Relaxed structures from a DFT study of these cases, among others:
- the reaction O(surface) + 2 HF(g) → 2 F(surface) + H2O(g) on initially bare monoclinic WO3(001), after replacing 0.9 O per nm² by 2 F each
- the reaction O(surface) + F2(g) → 2 F(surface) + 1/2 O2(g) on initially bare monoclinic WO3(001), after replacing 0.9 O per nm² by 2 F each
- the removal of one surface atom as WO2F2(g) on initially bare monoclinic WO3(001), after replacing 0.9 O per nm² by 2 F each
- the reaction O(surface) + 2 HF(g) → 2 F(surface) + H2O(g) on initially bare monoclinic WO3(001), after replacing 1.8 O per nm² by 2 F each
- the reaction O(surface) + F2(g) → 2 F(surface) + 1/2 O2(g) on initially bare monoclinic WO3(001), after replacing 1.8 O per nm² by 2 F each
- the removal of one surface atom as WO2F2(g) on initially bare monoclinic WO3(001), after replacing 1.8 O per nm² by 2 F each
- the reaction O(surface) + 2 HF(g) → 2 F(surface) + H2O(g) on initially bare monoclinic WO3(001), after replacing 2.8 O per nm² by 2 F each
- the reaction O(surface) + F2(g) → 2 F(surface) + 1/2 O2(g) on initially bare monoclinic WO3(001), after replacing 2.8 O per nm² by 2 F each

They can include metastable forms and reference structures, such as a clean host or a free molecule. Learned potentials proposed many of the starting structures, and made any amorphous part.

The surface at one coverage (F2O95W32), relaxed in r2SCAN+rVV10 with the first 64 atoms held:
129
Lattice="10.4162 0 0 -0.0416 10.4161 0 0 0 35" pbc="T T F"
O 4.424 1.112 2
O 9.318 1.441 2.007
O 9.612 6.32 2
O 4.089 6.649 2.007
W 4.149 1.048 3.661
W 9.277 1.123 3.662
O 8.126 4.812 3.746
O 2.88 4.854 3.699
W 4.048 6.331 3.662
W 9.336 6.256 3.661
O 2.897 10.02 3.746
O 8.067 10.062 3.699
O 2.665 2.281 3.782
O 5.561 5.127 3.781
O 7.852 7.489 3.782
O 0.332 10.335 3.781
O 7.856 2.3 4.171
O 0.109 2.528 4.24
O 5.28 2.561 4.194
O 0.368 5.108 4.168
O 2.628 7.508 4.171
O 5.297 7.737 4.24
O 0.051 7.769 4.194
O 5.555 10.316 4.168
W 1.564 3.659 4.407
W 6.673 3.763 4.408
W 6.751 8.867 4.407
W 1.444 8.971 4.408
O 9.296 0.739 5.964
O 3.805 1.02 5.976
O 4.067 5.947 5.964
O 8.992 6.228 5.976
O 1.916 3.687 6.095
O 6.723 4.072 6.104
O 7.103 8.895 6.095
O 1.494 9.28 6.104
W 4.215 0.994 7.665
W 9.344 1.102 7.664
O 0.459 2.131 7.727
O 5.624 2.179 7.667
O 8.207 2.538 7.728
O 0.05 4.708 7.725
W 9.402 6.202 7.665
W 4.115 6.31 7.664
O 5.646 7.339 7.727
O 0.395 7.387 7.667
O 2.979 7.746 7.728
O 5.237 9.916 7.725
O 3.039 2.491 8.233
O 5.211 4.751 8.222
O 2.626 5.152 8.223
O 8.226 7.699 8.233
O -0.018 9.959 8.222
O 7.813 10.36 8.223
W 1.601 3.622 8.293
W 6.707 3.693 8.293
O 7.883 5.107 8.284
W 6.788 8.83 8.293
W 1.478 8.902 8.293
O 2.654 10.315 8.284
O 4.554 1.029 9.857
O 9.432 1.367 9.868
O 9.741 6.237 9.857
O 4.203 6.575 9.868
O 6.727 3.261 9.978
O 1.207 3.598 9.988
O 1.512 8.453 9.974
O 6.382 8.793 9.986
W 9.458 0.918 11.547
W 4.144 0.988 11.549
W 9.329 6.191 11.549
O 8.248 9.924 11.534
O 2.724 2.144 11.6
O 3.066 4.743 11.603
O 8.31 4.671 11.596
W 4.229 6.154 11.557
O 7.907 7.343 11.606
O 3.087 9.884 11.601
O 0.511 10.292 11.602
O 5.724 5.096 11.674
O 7.964 2.081 12.101
O 5.292 2.493 12.129
O 0.477 5.124 12.116
O 2.75 7.308 12.139
O 0.067 7.696 12.121
O 5.672 10.337 12.109
O 0.126 2.44 12.172
W 6.815 3.51 12.18
W 1.53 3.62 12.176
O 5.322 7.651 12.208
W 1.579 8.727 12.174
W 6.727 8.837 12.176
O 9.453 0.519 13.724
O 3.831 0.926 13.73
O 9.011 6.13 13.729
F 4.209 5.793 13.837
O 1.927 3.571 13.864
O 6.912 3.86 13.879
O 7.171 8.845 13.855
O 1.619 9.131 13.863
W 9.529 0.821 15.424
W 4.193 0.968 15.419
W 9.378 6.171 15.417
O 5.721 7.272 15.532
O 3.079 7.567 15.528
O 0.49 2.016 15.637
O 5.666 2.061 15.572
O 0.425 7.268 15.562
O 8.349 2.309 15.673
O 0.112 4.679 15.661
O 5.332 9.911 15.657
W 4.318 6.126 15.782
O 3.1 2.345 16.038
O 5.377 4.643 15.959
O 2.765 5.015 15.998
O 8.293 7.558 16.037
W 6.942 3.467 16.149
W 1.596 3.574 16.15
O 8.042 4.982 16.147
W 1.699 8.692 16.134
O 0.131 9.861 16.058
O 2.822 10.195 16.142
O 7.998 10.251 16.126
W 6.809 8.802 16.15
F 4.31 6.457 17.593
O 6.833 3.173 17.806
O 1.352 3.526 17.818
O 1.69 8.313 17.776
O 6.492 8.668 17.799

The surface at one coverage (F4O94W32), relaxed in r2SCAN+rVV10 with the first 64 atoms held:
130
Lattice="10.4162 0 0 -0.0416 10.4161 0 0 0 35" pbc="T T F"
O 4.424 1.112 2
O 9.318 1.441 2.007
O 9.612 6.32 2
O 4.089 6.649 2.007
W 4.149 1.048 3.661
W 9.277 1.123 3.662
O 8.126 4.812 3.746
O 2.88 4.854 3.699
W 4.048 6.331 3.662
W 9.336 6.256 3.661
O 2.897 10.02 3.746
O 8.067 10.062 3.699
O 2.665 2.281 3.782
O 5.561 5.127 3.781
O 7.852 7.489 3.782
O 0.332 10.335 3.781
O 7.856 2.3 4.171
O 0.109 2.528 4.24
O 5.28 2.561 4.194
O 0.368 5.108 4.168
O 2.628 7.508 4.171
O 5.297 7.737 4.24
O 0.051 7.769 4.194
O 5.555 10.316 4.168
W 1.564 3.659 4.407
W 6.673 3.763 4.408
W 6.751 8.867 4.407
W 1.444 8.971 4.408
O 9.296 0.739 5.964
O 3.805 1.02 5.976
O 4.067 5.947 5.964
O 8.992 6.228 5.976
O 1.916 3.687 6.095
O 6.723 4.072 6.104
O 7.103 8.895 6.095
O 1.494 9.28 6.104
W 4.215 0.994 7.665
W 9.344 1.102 7.664
O 0.459 2.131 7.727
O 5.624 2.179 7.667
O 8.207 2.538 7.728
O 0.05 4.708 7.725
W 9.402 6.202 7.665
W 4.115 6.31 7.664
O 5.646 7.339 7.727
O 0.395 7.387 7.667
O 2.979 7.746 7.728
O 5.237 9.916 7.725
O 3.039 2.491 8.233
O 5.211 4.751 8.222
O 2.626 5.152 8.223
O 8.226 7.699 8.233
O -0.018 9.959 8.222
O 7.813 10.36 8.223
W 1.601 3.622 8.293
W 6.707 3.693 8.293
O 7.883 5.107 8.284
W 6.788 8.83 8.293
W 1.478 8.902 8.293
O 2.654 10.315 8.284
O 4.554 1.029 9.857
O 9.432 1.367 9.868
O 9.741 6.237 9.857
O 4.203 6.575 9.868
O 6.737 3.232 9.967
O 1.187 3.592 9.981
O 1.515 8.444 9.977
O 6.373 8.798 9.987
W 9.472 0.896 11.538
O 8.344 4.623 11.537
O 3.065 4.71 11.547
W 9.307 6.17 11.538
O 7.878 7.302 11.543
O 8.284 9.882 11.473
O 0.546 10.306 11.549
W 4.13 0.997 11.577
O 2.708 2.129 11.593
O 5.763 5.083 11.594
W 4.253 6.093 11.573
O 3.106 9.87 11.606
O 7.955 2.031 12.103
O 5.298 2.511 12.123
O 0.485 5.143 12.106
O 2.715 7.305 12.095
O 0.042 7.72 12.073
W 1.573 8.699 12.088
W 6.725 8.834 12.084
O 5.721 10.338 12.087
O 0.107 2.445 12.154
W 6.843 3.483 12.15
W 1.509 3.624 12.154
O 5.328 7.678 12.162
O 9.488 0.471 13.67
O 3.93 0.947 13.733
O 4.221 5.811 13.709
O 8.984 6.145 13.678
O 1.893 3.574 13.838
O 6.998 3.931 13.818
O 7.271 8.801 13.786
O 1.563 9.121 13.823
O 5.836 2.092 15.322
O 5.85 7.178 15.342
W 9.49 0.719 15.385
W 9.393 6.24 15.361
O 0.51 7.217 15.404
O 3.157 7.647 15.355
O 5.343 9.8 15.357
W 4.301 1.156 15.479
W 4.254 5.89 15.503
O 8.47 2.352 15.628
O 0.529 1.951 15.674
O 0.085 4.673 15.675
W 6.688 8.705 15.73
W 1.818 8.733 15.778
O 3.157 2.486 15.905
O 5.403 4.554 15.874
O 2.71 5.024 15.902
O 2.746 10.231 15.918
O 7.94 10.248 15.932
O 8.387 7.625 15.973
O 0.12 9.798 15.981
W 1.475 3.514 16.114
W 7.059 3.483 16.085
O 8.064 5.041 16.142
F 4.673 0.792 17.3
F 4.362 6.581 17.262
F 6.463 8.666 17.545
F 1.697 8.284 17.554
O 6.882 3.115 17.719
O 1.356 3.494 17.795

The surface at one coverage (F4O94W32), relaxed in r2SCAN+rVV10 with the first 64 atoms held:
130
Lattice="10.4162 0 0 -0.0416 10.4161 0 0 0 35" pbc="T T F"
O 4.424 1.112 2
O 9.318 1.441 2.007
O 9.612 6.32 2
O 4.089 6.649 2.007
W 4.149 1.048 3.661
W 9.277 1.123 3.662
O 8.126 4.812 3.746
O 2.88 4.854 3.699
W 4.048 6.331 3.662
W 9.336 6.256 3.661
O 2.897 10.02 3.746
O 8.067 10.062 3.699
O 2.665 2.281 3.782
O 5.561 5.127 3.781
O 7.852 7.489 3.782
O 0.332 10.335 3.781
O 7.856 2.3 4.171
O 0.109 2.528 4.24
O 5.28 2.561 4.194
O 0.368 5.108 4.168
O 2.628 7.508 4.171
O 5.297 7.737 4.24
O 0.051 7.769 4.194
O 5.555 10.316 4.168
W 1.564 3.659 4.407
W 6.673 3.763 4.408
W 6.751 8.867 4.407
W 1.444 8.971 4.408
O 9.296 0.739 5.964
O 3.805 1.02 5.976
O 4.067 5.947 5.964
O 8.992 6.228 5.976
O 1.916 3.687 6.095
O 6.723 4.072 6.104
O 7.103 8.895 6.095
O 1.494 9.28 6.104
W 4.215 0.994 7.665
W 9.344 1.102 7.664
O 0.459 2.131 7.727
O 5.624 2.179 7.667
O 8.207 2.538 7.728
O 0.05 4.708 7.725
W 9.402 6.202 7.665
W 4.115 6.31 7.664
O 5.646 7.339 7.727
O 0.395 7.387 7.667
O 2.979 7.746 7.728
O 5.237 9.916 7.725
O 3.039 2.491 8.233
O 5.211 4.751 8.222
O 2.626 5.152 8.223
O 8.226 7.699 8.233
O -0.018 9.959 8.222
O 7.813 10.36 8.223
W 1.601 3.622 8.293
W 6.707 3.693 8.293
O 7.883 5.107 8.284
W 6.788 8.83 8.293
W 1.478 8.902 8.293
O 2.654 10.315 8.284
O 4.554 1.029 9.857
O 9.432 1.367 9.868
O 9.741 6.237 9.857
O 4.203 6.575 9.868
O 6.739 3.24 9.978
O 1.183 3.584 9.979
O 1.503 8.442 9.968
O 6.381 8.797 9.992
W 4.108 0.966 11.536
O 3.092 4.667 11.463
W 4.22 6.09 11.536
O 3.117 9.826 11.533
O 8.257 9.921 11.539
W 9.484 0.902 11.576
O 2.681 2.084 11.55
O 8.33 4.663 11.61
O 5.767 5.098 11.561
W 9.336 6.19 11.579
O 7.908 7.34 11.597
O 0.534 10.296 11.61
O 7.936 2.098 12.09
O 5.264 2.504 12.077
W 6.792 3.494 12.091
W 1.54 3.619 12.141
O 0.53 5.139 12.095
O 2.728 7.243 12.092
O 0.069 7.72 12.132
O 5.311 7.659 12.146
W 6.7 8.826 12.097
O 5.687 10.339 12.081
O 0.126 2.462 12.186
W 1.609 8.697 12.153
O 9.441 0.61 13.717
O 3.818 0.894 13.671
O 4.237 5.702 13.664
O 9.119 6.127 13.744
O 2.104 3.6 13.783
O 6.783 3.905 13.828
O 7.102 8.796 13.827
O 1.778 9.124 13.825
W 4.281 0.893 15.344
O 0.634 7.256 15.34
O 0.691 1.992 15.378
O 5.706 2.022 15.42
O 8.369 2.44 15.371
O 0.229 4.554 15.405
W 4.358 6.017 15.365
W 9.675 6.091 15.449
W 9.708 0.853 15.475
O 5.76 7.183 15.496
O 5.305 9.827 15.533
O 3.233 7.55 15.676
W 7.028 3.522 15.79
O 8.37 7.652 15.84
W 6.98 8.75 15.838
O 7.983 5.01 15.924
O 0.183 9.764 15.868
O 7.914 10.264 15.872
O 5.348 4.613 15.991
O 2.814 5.063 16.049
O 3.227 2.339 16.063
W 1.773 3.515 16.08
W 1.805 8.679 16.11
O 2.844 10.224 16.155
F 9.464 1.291 17.301
F 9.737 6.147 17.342
F 6.904 3.081 17.567
F 6.531 8.651 17.619
O 1.316 3.446 17.697
O 1.618 8.33 17.745

The surface at one coverage (F6O93W32), relaxed in r2SCAN+rVV10 with the first 64 atoms held:
131
Lattice="10.4162 0 0 -0.0416 10.4161 0 0 0 35" pbc="T T F"
O 4.424 1.112 2
O 9.318 1.441 2.007
O 9.612 6.32 2
O 4.089 6.649 2.007
W 4.149 1.048 3.661
W 9.277 1.123 3.662
O 8.126 4.812 3.746
O 2.88 4.854 3.699
W 4.048 6.331 3.662
W 9.336 6.256 3.661
O 2.897 10.02 3.746
O 8.067 10.062 3.699
O 2.665 2.281 3.782
O 5.561 5.127 3.781
O 7.852 7.489 3.782
O 0.332 10.335 3.781
O 7.856 2.3 4.171
O 0.109 2.528 4.24
O 5.28 2.561 4.194
O 0.368 5.108 4.168
O 2.628 7.508 4.171
O 5.297 7.737 4.24
O 0.051 7.769 4.194
O 5.555 10.316 4.168
W 1.564 3.659 4.407
W 6.673 3.763 4.408
W 6.751 8.867 4.407
W 1.444 8.971 4.408
O 9.296 0.739 5.964
O 3.805 1.02 5.976
O 4.067 5.947 5.964
O 8.992 6.228 5.976
O 1.916 3.687 6.095
O 6.723 4.072 6.104
O 7.103 8.895 6.095
O 1.494 9.28 6.104
W 4.215 0.994 7.665
W 9.344 1.102 7.664
O 0.459 2.131 7.727
O 5.624 2.179 7.667
O 8.207 2.538 7.728
O 0.05 4.708 7.725
W 9.402 6.202 7.665
W 4.115 6.31 7.664
O 5.646 7.339 7.727
O 0.395 7.387 7.667
O 2.979 7.746 7.728
O 5.237 9.916 7.725
O 3.039 2.491 8.233
O 5.211 4.751 8.222
O 2.626 5.152 8.223
O 8.226 7.699 8.233
O -0.018 9.959 8.222
O 7.813 10.36 8.223
W 1.601 3.622 8.293
W 6.707 3.693 8.293
O 7.883 5.107 8.284
W 6.788 8.83 8.293
W 1.478 8.902 8.293
O 2.654 10.315 8.284
O 4.554 1.029 9.857
O 9.432 1.367 9.868
O 9.741 6.237 9.857
O 4.203 6.575 9.868
O 6.749 3.231 9.966
O 1.174 3.596 9.978
O 1.509 8.435 9.975
O 6.379 8.782 9.987
W 9.469 0.887 11.536
O 3.065 4.703 11.524
W 9.341 6.166 11.548
O 8.28 9.875 11.451
O 0.543 10.298 11.534
W 4.131 0.996 11.575
O 2.7 2.119 11.558
O 8.363 4.631 11.573
O 5.77 5.08 11.574
W 4.255 6.083 11.572
O 7.906 7.29 11.603
O 3.111 9.863 11.586
O 7.955 2.029 12.098
O 5.294 2.511 12.108
W 6.843 3.481 12.139
W 1.517 3.607 12.138
O 0.495 5.137 12.13
O 2.721 7.304 12.092
O 0.055 7.709 12.104
W 1.585 8.701 12.08
W 6.726 8.831 12.076
O 5.72 10.336 12.076
O 0.11 2.437 12.156
O 5.337 7.673 12.155
O 9.472 0.446 13.652
O 3.906 0.959 13.722
O 4.224 5.808 13.685
O 1.96 3.526 13.804
O 6.972 3.926 13.805
F 9.037 6.124 13.774
O 7.259 8.836 13.781
O 1.597 9.168 13.802
O 5.836 2.08 15.288
O 0.553 7.236 15.277
O 5.851 7.176 15.323
O 3.184 7.671 15.33
O 5.303 9.798 15.338
W 9.483 0.697 15.367
W 4.29 1.168 15.469
O 0.088 4.602 15.451
W 4.243 5.876 15.486
O 0.544 1.904 15.638
O 8.48 2.347 15.596
W 9.511 6.27 15.722
W 1.838 8.747 15.746
W 6.656 8.716 15.698
O 3.163 2.5 15.918
O 5.381 4.539 15.852
O 2.689 5.034 15.856
O 8.386 7.66 15.872
O 2.737 10.256 15.931
O 7.921 10.258 15.928
W 1.448 3.5 16.039
W 7.061 3.47 16.039
O 8.031 5.039 16.043
O 0.109 9.769 15.955
F 4.354 6.574 17.239
F 4.694 0.802 17.282
F 9.944 6.219 17.502
F 1.675 8.239 17.501
F 6.489 8.648 17.519
O 6.901 3.132 17.682
O 1.244 3.566 17.711

The surface at one coverage (F8O92W32), relaxed in r2SCAN+rVV10 with the first 64 atoms held:
132
Lattice="10.4162 0 0 -0.0416 10.4161 0 0 0 35" pbc="T T F"
O 4.424 1.112 2
O 9.318 1.441 2.007
O 9.612 6.32 2
O 4.089 6.649 2.007
W 4.149 1.048 3.661
W 9.277 1.123 3.662
O 8.126 4.812 3.746
O 2.88 4.854 3.699
W 4.048 6.331 3.662
W 9.336 6.256 3.661
O 2.897 10.02 3.746
O 8.067 10.062 3.699
O 2.665 2.281 3.782
O 5.561 5.127 3.781
O 7.852 7.489 3.782
O 0.332 10.335 3.781
O 7.856 2.3 4.171
O 0.109 2.528 4.24
O 5.28 2.561 4.194
O 0.368 5.108 4.168
O 2.628 7.508 4.171
O 5.297 7.737 4.24
O 0.051 7.769 4.194
O 5.555 10.316 4.168
W 1.564 3.659 4.407
W 6.673 3.763 4.408
W 6.751 8.867 4.407
W 1.444 8.971 4.408
O 9.296 0.739 5.964
O 3.805 1.02 5.976
O 4.067 5.947 5.964
O 8.992 6.228 5.976
O 1.916 3.687 6.095
O 6.723 4.072 6.104
O 7.103 8.895 6.095
O 1.494 9.28 6.104
W 4.215 0.994 7.665
W 9.344 1.102 7.664
O 0.459 2.131 7.727
O 5.624 2.179 7.667
O 8.207 2.538 7.728
O 0.05 4.708 7.725
W 9.402 6.202 7.665
W 4.115 6.31 7.664
O 5.646 7.339 7.727
O 0.395 7.387 7.667
O 2.979 7.746 7.728
O 5.237 9.916 7.725
O 3.039 2.491 8.233
O 5.211 4.751 8.222
O 2.626 5.152 8.223
O 8.226 7.699 8.233
O -0.018 9.959 8.222
O 7.813 10.36 8.223
W 1.601 3.622 8.293
W 6.707 3.693 8.293
O 7.883 5.107 8.284
W 6.788 8.83 8.293
W 1.478 8.902 8.293
O 2.654 10.315 8.284
O 4.554 1.029 9.857
O 9.432 1.367 9.868
O 9.741 6.237 9.857
O 4.203 6.575 9.868
O 6.748 3.209 9.966
O 1.16 3.598 9.978
O 1.512 8.413 9.964
O 6.354 8.796 9.981
O 8.281 9.875 11.446
O 2.671 2.092 11.502
O 8.358 4.615 11.539
O 3.087 4.672 11.45
O 5.79 5.088 11.5
O 7.867 7.292 11.515
O 3.121 9.821 11.532
O 0.561 10.295 11.5
W 9.494 0.854 11.559
W 4.089 0.975 11.566
W 4.263 6.062 11.561
W 9.295 6.181 11.558
O 7.934 2.049 12.094
O 0.126 2.465 12.143
O 5.279 2.524 12.064
W 6.826 3.463 12.055
W 1.509 3.63 12.056
O 0.522 5.142 12.09
O 2.707 7.26 12.093
O 0.043 7.723 12.07
O 5.319 7.671 12.149
W 1.591 8.668 12.06
W 6.703 8.833 12.051
O 5.721 10.341 12.078
O 9.467 0.541 13.642
O 3.888 0.928 13.648
O 4.236 5.749 13.643
F 9.049 6.136 13.631
O 2.077 3.565 13.734
O 7.296 8.764 13.732
O 6.867 4 13.754
O 1.616 9.188 13.755
O 5.874 2.016 15.166
O 8.404 2.489 15.204
O 0.623 7.241 15.214
O 3.163 7.688 15.22
O 5.372 9.708 15.211
O 0.686 1.882 15.284
O 0.172 4.49 15.263
O 5.877 7.104 15.267
W 4.514 0.84 15.352
W 9.265 0.927 15.4
W 4.029 6.133 15.401
W 1.705 3.273 15.694
W 6.858 3.685 15.719
W 6.92 8.475 15.67
W 1.603 8.886 15.74
O 3.264 2.438 15.813
O 5.327 4.552 15.831
O 2.657 5.053 15.81
W 9.778 6.038 15.784
O 7.844 10.256 15.796
O 8.01 5.033 15.933
O 8.454 7.604 15.875
O 0.079 9.771 15.855
O 2.763 10.231 15.868
F 4.68 0.871 17.228
F 9.615 1.296 17.217
F 4.428 6.485 17.211
F 6.939 2.993 17.414
O 10.084 6.032 17.44
F 6.448 8.648 17.43
F 1.294 3.407 17.471
F 1.723 8.246 17.453

The surface at one coverage (F12O90W32), relaxed in r2SCAN+rVV10 with the first 64 atoms held:
134
Lattice="10.4162 0 0 -0.0416 10.4161 0 0 0 35" pbc="T T F"
O 4.424 1.112 2
O 9.318 1.441 2.007
O 9.612 6.32 2
O 4.089 6.649 2.007
W 4.149 1.048 3.661
W 9.277 1.123 3.662
O 8.126 4.812 3.746
O 2.88 4.854 3.699
W 4.048 6.331 3.662
W 9.336 6.256 3.661
O 2.897 10.02 3.746
O 8.067 10.062 3.699
O 2.665 2.281 3.782
O 5.561 5.127 3.781
O 7.852 7.489 3.782
O 0.332 10.335 3.781
O 7.856 2.3 4.171
O 0.109 2.528 4.24
O 5.28 2.561 4.194
O 0.368 5.108 4.168
O 2.628 7.508 4.171
O 5.297 7.737 4.24
O 0.051 7.769 4.194
O 5.555 10.316 4.168
W 1.564 3.659 4.407
W 6.673 3.763 4.408
W 6.751 8.867 4.407
W 1.444 8.971 4.408
O 9.296 0.739 5.964
O 3.805 1.02 5.976
O 4.067 5.947 5.964
O 8.992 6.228 5.976
O 1.916 3.687 6.095
O 6.723 4.072 6.104
O 7.103 8.895 6.095
O 1.494 9.28 6.104
W 4.215 0.994 7.665
W 9.344 1.102 7.664
O 0.459 2.131 7.727
O 5.624 2.179 7.667
O 8.207 2.538 7.728
O 0.05 4.708 7.725
W 9.402 6.202 7.665
W 4.115 6.31 7.664
O 5.646 7.339 7.727
O 0.395 7.387 7.667
O 2.979 7.746 7.728
O 5.237 9.916 7.725
O 3.039 2.491 8.233
O 5.211 4.751 8.222
O 2.626 5.152 8.223
O 8.226 7.699 8.233
O -0.018 9.959 8.222
O 7.813 10.36 8.223
W 1.601 3.622 8.293
W 6.707 3.693 8.293
O 7.883 5.107 8.284
W 6.788 8.83 8.293
W 1.478 8.902 8.293
O 2.654 10.315 8.284
O 4.554 1.029 9.857
O 9.432 1.367 9.868
O 9.741 6.237 9.857
O 4.203 6.575 9.868
O 6.723 3.228 9.976
O 1.191 3.602 9.986
O 1.509 8.414 9.971
O 6.338 8.784 9.964
O 2.699 2.117 11.509
O 8.329 4.612 11.511
W 4.268 6.134 11.546
O 7.866 7.3 11.54
O 3.091 9.826 11.508
O 8.239 9.908 11.459
W 4.115 0.943 11.562
W 9.462 0.862 11.562
O 3.104 4.722 11.569
O 5.767 5.104 11.579
W 9.276 6.165 11.559
O 0.524 10.278 11.552
O 7.933 2.071 12.106
O 5.276 2.524 12.089
W 6.805 3.474 12.074
W 1.525 3.6 12.074
O 0.512 5.105 12.072
O 2.717 7.259 12.131
O 0.056 7.711 12.089
W 1.583 8.67 12.065
O 5.657 10.345 12.127
O 0.133 2.441 12.16
O 5.284 7.63 12.235
W 6.713 8.826 12.161
O 9.381 0.524 13.695
O 3.775 0.973 13.656
O 9.067 6.098 13.651
O 7.289 8.796 13.746
O 2.059 3.557 13.773
O 6.876 4.002 13.787
F 4.288 5.745 13.848
O 1.689 9.184 13.77
O 5.742 2.118 15.122
O 0.705 7.179 15.071
F 0.597 1.879 15.213
O 0.124 4.452 15.181
F 5.163 9.826 15.177
O 8.289 2.385 15.32
W 9.673 6.162 15.345
O 3.244 7.709 15.331
W 4.334 1.046 15.364
W 9.222 0.852 15.455
O 5.902 7.281 15.588
W 1.717 3.652 15.741
W 6.853 3.7 15.749
W 4.432 6.424 15.699
W 1.629 8.874 15.731
O 3.096 2.427 15.834
O 0.073 9.711 15.806
O 5.321 4.633 15.929
O 8.014 5.002 15.923
O 2.663 5.092 15.944
O 8.617 7.606 15.917
O 7.863 10.147 16.006
O 2.708 10.242 15.955
F 4.675 0.951 17.214
F 9.731 1.244 17.222
F 10.073 5.918 17.191
W 7.597 8.543 17.165
F 6.857 3.003 17.444
F 1.132 3.365 17.446
F 1.645 8.144 17.412
F 4.241 6.47 17.518
F 5.958 9.214 17.673
F 7.104 6.928 17.935
O 8.69 9.028 18.337
